DFT results

At the DFT (r2SCAN) level, neutral interstitial oxygen (O_i) in TaW3Si8 (#123) (24 atoms per supercell) shows an electronic DOS in a window of about ±0.4 eV centered on the Fermi energy of 0.177 states/eV per atom.
According to DFT (LDA), a neutral vacancy on the tantalum sublattice (V_Ta) in TaMoSe4 (#187) (24 atoms per supercell) has an electronic DOS in a window of about ±0.4 eV centered on the Fermi energy of 0.282 states/eV per atom.
At the DFT-PBEsol level, titanium-site zirconium (Zr_Ti) (next to 6 N) in Ti2CN (#47) (4.17% Zr doping) shows an electronic DOS in a window of about ±0.4 eV centered on the Fermi energy of 0.309 states/eV per atom.
According to DFT-PBE, Sb substituting for Te in PtTe (R-3m) (7.14% Sb) has an electronic DOS in a window of about ±0.4 eV centered on the Fermi energy of 0.457 states/eV per atom.
At the vdW-DF level, niobium-site vanadium in NbWS4 (#187) (on 1 of 4 sublattice sites) shows an electronic DOS in a window of about ±0.4 eV centered on the Fermi energy of 0.327 states/eV per atom, a spin polarization around the Fermi energy of -8.82 %, a net magnetic moment of the simulation cell (spin only) of 1.908 Bohr magnetons and a largest local spin magnetic moment μ_spin of 1.005 Bohr magnetons.
At the vdW-DF-cx level, a neutral Te vacancy (site 1 of 4) in TiMo3S4Te4 (P3m1) (36-atom cell) shows an electronic DOS in a window of about ±0.4 eV centered on the Fermi energy of 0.308 states/eV per atom.
At the vdW-DF-cx level, neutral interstitial hydrogen (H_i) in Pt3NiGeSi3 (#6) (32 atoms per supercell) shows an electronic DOS in a window of about ±0.4 eV centered on the Fermi energy of 0.293 states/eV per atom.
According to DFT-PBEsol, neutral interstitial carbon (C_i) in hexagonal RhB (32 atoms per supercell) has an electronic DOS in a window of about ±0.4 eV centered on the Fermi energy of 0.214 states/eV per atom.
At the DFT-PBEsol level, ZrCuSi2 (#129) (remark: doubtful) shows an electronic DOS in a window of about ±0.4 eV centered on the Fermi energy of 0.351 states/eV per atom.
According to optB88-vdW, Li5ScN2Te (#123) (remark: doubtful) has an electronic DOS in a window of about ±0.4 eV centered on the Fermi energy of 0.069 states/eV per atom.
According to DFT (r2SCAN), L12 PdPt3 (remark: doubtful) has an electronic DOS in a window of about ±0.4 eV centered on the Fermi energy of 1.440 states/eV per atom.
At the DFT (r2SCAN) level, Hf2Ti6CN7 (#139) shows an electronic DOS in a window of about ±0.4 eV centered on the Fermi energy of 0.367 states/eV per atom.